Calculated properties

Formula; Symmetry; Theory; Result
zinc silicide Zn₂Si; #71; HSE06; calculated band gap 0.0 eV
lithium indium chloride Li₂InCl₃; #71; GGA-PBEsol; volume 22 Å³ per atom